First-principles data

| Crystal | Symmetry | Method | K0 [GPa] |
|---|---|---|---|
| Ba2 Bi1 Ca1 Na3 Sb2 | #38 | PET-OMAD-S+D3(BJ) (machine-learned potential) | 32 |
| Ca1 Cd1 Mg2 Se3 Te1 | #71 | DFT (PBEsol) | 58 |
| Ca4PdN2 | Cmcm | PET-OMAD-S (machine-learned potential) | 64 |
| Bi2 In1 Pd4 Sb1 | #44 | PET-MAD-S 1.6 (machine-learned potential) | 92 |